Calculated properties

compound; symmetry; system; method; remark; E_surf [J/m2]
ScPo(11-20) surface; P63/mmc; d_slab = 8.0 Å; r2SCAN meta-GGA; -; 0.4
KZnP; P-6m2; (11-20) surface, 12.1 Å film; PET-OMat-S (machine-learned potential); -; 0.5
Ru2Rh3Pt4; C2/m; (100) surface, 5.5 Å film; optB88-vdW; doubtful: it includes the strain energy of another functional's geometry; 2.9
MgFe4Sn6; I-42m; (100) surface, 9.8 Å film; HISS; doubtful: it includes the strain energy of another functional's geometry; 0.7
Co2MoSi3(11-20) surface; R3m; d_slab = 5.7 Å; MACE-MPA-0 (machine-learned potential); -; 1.9
SrIn2SnO6(11-20) surface; R-3; d_slab = 8.3 Å; MACE-MPA-0 (machine-learned potential); -; 1.0
EuRh2Ge2(100) surface; I4/mmm; d_slab = 6.2 Å; MACE-MPA-0 (machine-learned potential); -; 1.2
CsCaBr3; Cmcm; (100) surface, 4.3 Å film; GGA-PBEsol; -; 0.2
Ca3HfZr2N6(100) surface; C2/m; d_slab = 14.1 Å; vdW-DF3-opt2; doubtful: it includes the strain energy of another functional's geometry; 1.2
IrCo2NiGa4(11-20) surface; R-3m; d_slab = 10.3 Å; PET-OMat-S (machine-learned potential); -; 1.1
La3ZnAl3Si2(10-10) surface; P-62m; d_slab = 12.5 Å; r2SCAN meta-GGA; -; 1.0
Sr2PbSnO6(010) surface; P21/c; d_slab = 5.9 Å; HISS; doubtful: it includes the strain energy of another functional's geometry; 1.0